Computed values

With r²SCAN, we obtain for trigonal potassium thallium zinc arsenide KTlZn$_{2}$As$_{2}$ [P-3m1, no. 164] a hole mass (harmonic mean over directions) of 0.137 m_e.